First-principles data

1. orthorhombic AgAl₂Y (space group #63): r²SCAN energy of formation -0.43 eV per atom
2. tetragonal HfNiRhZn (space group #119): r²SCAN energy of formation -0.62 eV per atom
3. orthorhombic Gd₂O₉W₂ (space group #60): r²SCAN energy of formation -2.91 eV per atom [observed: Gd2O9W2 (P21/c): formation enthalpy = -3795 kJ/mol, or -3.026 eV/atom (298 K)]
4. hexagonal Rb₃SeTe (space group #174): r2SCAN+rVV10 energy of formation -1.18 eV per atom
5. orthorhombic Al₃MnRu₄ (space group #47): r²SCAN energy of formation -0.58 eV per atom
6. Sc2Mg (space group Cmcm): r²SCAN energy of formation -0.02 eV per atom
7. triclinic C₆H₁₄Cl₃N₂NaO₈ (space group #2): r2SCAN+rVV10 energy of formation -0.80 eV per atom
8. triclinic As₂Cu₁₃ (space group #2): r²SCAN energy of formation 0.05 eV per atom
9. triclinic C₅H₆N₃Br (space group #2): r2SCAN+rVV10 energy of formation -0.04 eV per atom
10. CaPd6Ga12 (space group R-3m): r²SCAN energy of formation -0.49 eV per atom
11. rhombohedral F₁₂RbTl₂V₃ (space group #166): r2SCAN+U energy of formation -2.95 eV per atom
12. rhombohedral Al₄AuSi₂Y (space group #166): r²SCAN energy of formation -0.45 eV per atom
13. Hf2PdAl8 (space group P4/mmm): r²SCAN energy of formation -0.46 eV per atom
14. rhombohedral Br₆InScTl₂ (space group #148): r2SCAN+rVV10 energy of formation -1.28 eV per atom
15. hexagonal BGa₃Nb₅ (space group #193): r²SCAN energy of formation -0.55 eV per atom
16. rhombohedral AgO₃Ta (space group #161): r²SCAN energy of formation -2.23 eV per atom
17. orthorhombic C₂FeNb₄ (space group #63): r²SCAN energy of formation -0.43 eV per atom
18. tetragonal Br₄Cl₂NbRb₂ (space group #139): r2SCAN+rVV10 energy of formation -1.70 eV per atom
19. tetragonal AlMn₂Pt (space group #119): r²SCAN energy of formation -0.63 eV per atom
20. Tm2Si2O7 (space group P-1): r²SCAN energy of formation -3.54 eV per atom
21. tetragonal Sb₄Y₂Zn (space group #115): r2SCAN+rVV10 energy of formation -0.80 eV per atom
22. Ni3Te4 (space group C2/m): r²SCAN energy of formation -0.19 eV per atom
23. Ti2MoSi (space group P4/mmm): r²SCAN energy of formation -0.53 eV per atom
24. Na4Sc3AlS8 (space group R-3m): r²SCAN energy of formation -1.84 eV per atom